According to HSE, the silicon vacancy (V_Si) in delta-O3SiSr (2i position, fractional coordinates 0.38, 0.66, 0.71) has a transition level ε(0/+) measured from the VBM of 1.45 eV, a transition level ε(0/+) measured down from the CBM of 4.74 eV, a transition level ε(-/0) measured from the VBM of 1.77 eV and a transition level ε(-/0) measured down from the CBM of 4.42 eV.

At the r²SCAN level, Au2PdSn6 (space group C2/m) shows an Au-site V_zz of 4.75 ×10²¹ V/m² and an Au quadrupolar asymmetry parameter η_Q of 0.08.

According to HSE, a native germanium interstitial (Ge_i) in Ca3Ge2Sr (space group Pmc2_1) has a transition level ε(+/2+) measured from the VBM of 0.07 eV, a transition level ε(+/2+) measured down from the CBM of 0.75 eV, a transition level ε(0/+) measured from the VBM of 0.38 eV and a transition level ε(0/+) measured down from the CBM of 0.43 eV.

According to HSE06+SOC, free holes in layered perovskite Ca2Nb2O7 (space group P2_1) (remark: The holes are so heavy that they may hop rather than move in bands, which the calculation assumes) has a maximum PF/τ at 600 K of 6.1 ×10¹⁰ W/(m K² s).